Simulation summary

crystal & symmetry & case & functional & remark & result \\
\hline
reaction Si(CH3)3(N(CH3)2) + PH3 → CH3N(CH3)Si(CH3)2PH2 + CH4 in the gas phase & - & - & ωB97M-V//ωB97X-D3(BJ) & - & enthalpy change of the reaction at 298 K -21.8 kJ mol⁻¹; ΔG_rxn (100 °C, 1 bar) -16.5 kJ mol⁻¹; ΔG_rxn (200 °C, 1 bar) -15.1 kJ mol⁻¹; ΔG_rxn (300 °C, 1 bar) -13.7 kJ mol⁻¹; ΔG_rxn (400 °C, 1 bar) -12.2 kJ mol⁻¹ \\
N2H4 adsorbed on the Mo(321) surface precovered with 5.4 × 10^14 I atoms/cm² & - & slab cell with a surface area of 1.11 nm² & rev-vdW-DF2 & - & minimum adsorbate–surface N–Mo distance 2.23 angstrom; length of the N–H bond in the adsorbed state 1.03 angstrom; intra-adsorbate N–N bond length 1.46 angstrom \\
β-Si3N4(0001) with 6.0 NH2 and 6.0 NH per nm² & - & band of the antisymmetric N-H stretch of weakly hydrogen-bonded NH2 bonded to Hf and Si (the lower in wavenumber of 2 such; one mode per cell) at the reacting site before the step N-HfCl(NH2)2* + NH3 → N-Hf(NH2)3* + HCl (earlier: HfCl4 binds at N-H and loses Cl as HCl, then NH3 replaces the grafted group's Cl with NH2, releasing HCl (twice)), 1.5 nm² cell & GGA-PBEsol & such values missed their lab check in r2SCAN+rVV10 & harmonic frequency 3403 1/cm \\
the aqueous cleavage of the Si-Si bond of SiH-Si at a corner of a ten-atom cage cut from silicon and capped with H, as on a (111) face (a cluster model of silicon) by NH2O⁻ & - & 3 further explicit waters, etchant at 1 mol/L, associative path & ωB97M-V/SMD//B3LYP-D4 & this method missed its lab check; the change with temperature is unreliable & Gibbs energy of activation at 80 °C taken as the largest increase from the reactants or any preceding minimum 78.5 kJ mol⁻¹; log10 of the reaction rate per bond in 1/s from the Eyring equation at 80 °C with 1 M etchant 1.3 \\
orthorhombic HfO2 & Pca21 & Sc on the Hf site neighboring C on the O site, charge +3, at a 3-fold site of O, C1 symmetry, local vibrational mode: the highest of 3 & r²SCAN & its lab check passed, but had no case like this & harmonic vibrational frequency shift on substituting ¹³C for the defect's ¹²C -32.1 1/cm; ¹⁶O → ¹⁸O isotope shift of the harmonic frequency for an O atom 1.31 Å from the defect C atom -18.9 1/cm \\
trigonal Ni2Al3 & P-3m1 & Li diffusion by exchange with a vacancy, on the Ni sublattice, in a pair with one Ni vacancy & RPBE on r²SCAN geometries & not checked against measurements & vacancy–solute binding energy, positive for attraction 0.06 eV \\
amorphous In-Ga-Zn oxide (In:Ga:Zn = 1:4:1) & - & Ga atom (neighbours O at 1.83, 1.84 and 1.89 Å; H at 1.56 Å; nearest metal Ga at 3.12 Å; 1.5 Å from the defect) at an O vacancy holding two H (charge +2; as one H on metal and a hydroxyl; the missing O was bonded to 3 Ga; nearest metals Ga at 1.5 Å, Zn at 2.9 Å, Ga at 3.0 Å, Ga at 3.0 Å and Ga at 3.0 Å) & LAK on r²SCAN geometries & such values missed their lab check; a learned potential made the glass; includes a lasting rearrangement of the glass & ⁷¹Ga quadrupole coupling constant (C_Q) -19.5 MHz; electric field gradient asymmetry parameter 0.46 \\
InP & - & Si on the In site neighboring antisite P on the In sublattice, charge +2, spin 1/2, about Cs symmetry, nucleus: P with 1 Si at 2.29 Å and 3 In at 2.62 Å, 3.78 Å from the atom with the most spin & HSE & the isotropic part lacks core polarization & smallest-magnitude principal value of the ³¹P hyperfine tensor 52.4 MHz; ³¹P principal hyperfine coupling constant (intermediate in magnitude) 54.9 MHz; ³¹P principal hyperfine coupling constant (largest in magnitude) 84.5 MHz \\
bare wurtzite ZnO(10-10) & - & O atom (bonded to H and C, and to Zn of the surface; donating an H bond to O) of intact adsorbed MeOH, coverage 0.75 per nm² & PBEsol ΔSCF on r²SCAN+rVV10 geometries & not checked against measurements & shift in oxygen 1s binding energy from that of oxygen bonded to hydrogen and carbon in methanol vapour -1.10 eV \\
free-standing (011) slab of polar orthorhombic (Pca21) ZrO2 with 8 cation layers & - & c is the polar axis, 3 O exchanged for 2 N, 1× per 38 Å² on each surface & r²SCAN+rVV10 & not checked against measurements & vacuum level difference between the polar faces (positive minus negative) -0.56 eV \\
orthorhombic Lu2Ni2In & Cmmm & with b the longer of the a and b axes & GGA-PBEsol & not checked against measurements & a-axis Drude plasma energy squared 29.6 eV²; ħ²ω_p² (Drude, E ∥ b) 8.73 eV²; ħ²ω_p² (Drude, E ∥ c) 26.7 eV² \\
Nb & Im-3m & Hf on Nb's site at the 1/2⟨111⟩ screw dislocation, Burgers vector 1/2⟨111⟩, line along ⟨111⟩, one defect per 8.5 Å of line & GGA-PBEsol & - & nearest-neighbor distance of Hf at the dislocation core 2.81 angstrom; net charge of Hf at the dislocation core from Löwdin population analysis -0.05 e; distance from the dislocation core center to the most stable site 1.3 angstrom; excess Voronoi volume of the lowest-energy site, evaluated in the undecorated dislocation core 2.8 % \\